Calculated properties

r2SCAN+U and HSE06 predicts that LaO<sub>4</sub>SrV (#107) (remark: signs depend on the cell's orientation) has a piezoelectric modulus e<sub>15</sub> of 0.52 C m⁻², a piezoelectric modulus e<sub>31</sub> of 0.22 C m⁻² and a piezoelectric modulus e<sub>33</sub> of -0.13 C m⁻².
r2SCAN+rVV10 and r2SCAN gives AlGa<sub>2</sub>Sb<sub>3</sub> (#119) (remark: signs depend on the cell's orientation) a piezoelectric modulus e<sub>15</sub> of -0.17 C m⁻² and a piezoelectric modulus e<sub>31</sub> of -0.17 C m⁻².
r2SCAN and HSE06 gives GdO<sub>6</sub>Y<sub>3</sub> (#5) (remark: signs depend on the cell's orientation) a piezoelectric modulus e<sub>34</sub> of 0.02 C m⁻² and a piezoelectric modulus e<sub>36</sub> of 0.00 C m⁻².
r2SCAN meta-GGA predicts that SrLa2ZrO6 (R3) (remark: signs depend on the cell's orientation) has a piezoelectric modulus e<sub>11</sub> of -0.27 C m⁻², a piezoelectric modulus e<sub>14</sub> of -0.02 C m⁻², a piezoelectric modulus e<sub>15</sub> of -0.37 C m⁻², a piezoelectric modulus e<sub>22</sub> of -0.10 C m⁻², a piezoelectric modulus e<sub>31</sub> of -0.60 C m⁻² and a piezoelectric modulus e<sub>33</sub> of -1.21 C m⁻².